{"compound": "InGaZnO4 with an amorphous structure", "system": "Zn atom (bonded to 4 O; 4.00 Å from the defect) at an O vacancy (charge 0; the missing O was bonded to 1 In and 2 Ga; nearest metals Ga at 1.9 Å, In at 2.2 Å, Ga at 3.0 Å, In at 3.0 Å and Zn at 3.5 Å)", "method": "HSE06 on r2SCAN geometries", "remark": "such values missed their lab check; a learned potential made the glass; includes a lasting rearrangement of the glass; the sign means little, as η is near 1", "quadrupole coupling C_Q of ⁶⁷Zn [MHz]": 30.5}